Simulation summary

HSE06 gives V_O–2F complex near the interface of a-Al2O3 on a-InGaZnO4 (0.7 Å from interface 2 on the amorphous InGaZnO4 side) (remark: one site in one model; a lower structure may be missing; not checked against measurements) an E_B (bound if positive) relative to 2 separate interstitial F atoms at 6.3 Å in a-InGaZnO4, for E_F = E_VBM(a-InGaZnO4) of 5.44 eV and a BE (positive if bound) vs. 2 separate interstitial F 6.3 Å into a-InGaZnO4, E_F at the a-InGaZnO4 gap centre of 2.82 eV.